Calculated properties

Compound, Space group, Functional, Remark, E_form [eV per atom]
SnPb4SeTe4, #12, optB88-vdW, doubtful: it includes the strain energy of another functional's geometry, -0.44
WPt, #2, r²SCAN+SOC, -, -0.14
HfIn2Sn, I-4m2, HSE06, -, -0.12
Ti3Zn2Ge, P4/mmm, AM05, doubtful: it includes the strain energy of another functional's geometry, -0.30
In4B2As3Sb3, #156, PET-OMat-S (machine-learned potential), -, 0.34
ordered In0.4Ga0.2Al0.4Sb, #160, PET-MAD-S 1.6 (machine-learned potential), -, -0.23
MnPd2, #12, BEEF-vdW, not the ground state; doubtful: it includes the strain energy of another functional's geometry, -0.26
SrAgIn, #44, r²SCAN+rVV10, -, -0.45